When the (11-2) surface of NbBr4 (C2/m) is calculated with r2SCAN+rVV10 (remark: may be polar), the surface energy is 0.32 J/m^2.
We ran r²SCAN on the (210) surface of Ba2CaIrO6 (Fm-3m) and found that its surface energy is 1.23 J/m^2.
When the (301) surface of FeNi8 (I4/mmm) is calculated with r²SCAN, the surface energy is 2.22 J/m^2.
We ran r²SCAN on the (110) surface of TcSi (P213) and found that its surface energy is 2.49 J/m^2.
When the (10-2) surface of Mo3Al4Si2 (C2) is calculated with r²SCAN, the surface energy is 2.09 J/m^2.
When the (201) surface of Tm2Hg (Pnma) is calculated with r2SCAN+rVV10, the surface energy is 1.51 J/m^2.
When the (13-1) surface of Sc5Al3 (C2/m) is calculated with r²SCAN, the surface energy is 1.44 J/m^2.
When the (001) surface of SrMg3SnN4 (Cm) is calculated with r²SCAN (remark: may be polar), the surface energy is 1.35 J/m^2.
When the (110) surface of Ag2HfIn (Fm-3m) is calculated with r²SCAN, the surface energy is 1.22 J/m^2.
When the (10-11) surface of HfZr2 (P6/mmm) is calculated with r²SCAN, the surface energy is 1.94 J/m^2.
We ran r²SCAN on the (101) surface of Tm2Te4O11 (C2/c) and found that its surface energy is 0.37 J/m^2.
When the (211) surface of Na8Cd (I4/mmm) is calculated with r2SCAN+rVV10, the surface energy is 0.32 J/m^2.
When the (102) surface of MgIn2GeN4 (I-42m) is calculated with r²SCAN, the surface energy is 1.73 J/m^2.
When the (10-10) surface of Zr2Se (P63/mmc) is calculated with r²SCAN, the surface energy is 1.51 J/m^2.
We ran r²SCAN on the (110) surface of K2HgSnSe4 (I-42m) (remark: may be polar) and found that its surface energy is 0.70 J/m^2.
We ran r²SCAN on the (10-11) surface of Zr5Si3B (P63/mcm) and found that its surface energy is 2.10 J/m^2.